Calculated properties

Task: estimate the HSE result for a (100) film of MgLa2P2 (about 12 Å thick (on the ordered crystal's own axes), with Sm for the outermost La).
Answer: electron work function 2.87 eV

Q: What does HSE give for TaNb7As3P5 in C2?
A: The theoretical HOMO-LUMO gap is 0.061 eV.

Task: estimate the BEEF-vdW result for TiCr6P4 in P-6m2, No. 187 (remark: doubtful: it includes the strain energy of another functional's geometry).
Answer: ΔH_f -0.51 eV per atom

Q: What does GGA-PBEsol give for neutral interstitial N (N(i)) in Sc4InGaN2 in P-6m2, No. 187 (32-atom cell)?
A: The N(E) within ~0.4 eV of E_F is 0.485 states/eV per atom.

Task: estimate the HSE12s result for a (001)-oriented Ti5Ir6Zn surface in Immm, No. 71 (6.2 Å film) (remark: doubtful: it includes the strain energy of another functional's geometry).
Answer: specific surface energy 2.85 J m-2

Task: estimate the HSE result for a neutral Al-on-P antisite defect (AlP) (site 1 of 4) in ordered Ga0.75Al0.25P in P-1, No. 2 (32-atom cell).
Answer: theoretical HOMO-LUMO gap 0.000 eV

Q: What does PET-OMat-S (machine-learned potential) give for CrCo3 in Pm-3m, No. 221?
A: The arithmetic mean of the Voigt and Reuss shear moduli is 127.5 GPa, the modulus of elasticity (Hill average) is 285.0 GPa, the C11 is 223.3 GPa, the C12 is 74.34 GPa, the C44 is 182.8 GPa and the ν (Hill average) is 0.117.

Q: What does r2SCAN+SOC give for the (100) surface of GeSiC2 in Ama2 (13.2 Å film)?
A: The N(E) within ~0.2 eV of E_F is 0.223 states/eV per atom.

Task: estimate the HSE03 result for Heusler TiPd2Al.
Answer: N(E) within ~0.4 eV of E_F 0.604 states/eV per atom

Q: What does rVV10 give for Sn-site Be (BeSn) in CdI2-type tin diselenide (1 in 9)?
A: The ΔE_sub is 1.58 eV.

Q: What does r²SCAN give for Cu-site Ni (NiCu) (7-fold site) in SrCuBi in R3m, No. 160 (1 in 8)?
A: The N(E) within ~0.4 eV of E_F is 0.219 states/eV per atom.

Task: estimate the r2SCAN+D3(BJ)-ATM+SOC result for YAgS2 in C2/m, No. 12.
Answer: hole eff. mass (directional harmonic avg.) 0.478 mₑ